| Formula | Space group | Method | Modulus of rigidity [GPa] | Young's modulus of elasticity [GPa] |
|---|---|---|---|---|
| HfNb3Al2C2 | P3m1 | r²SCAN | 121 | 294 |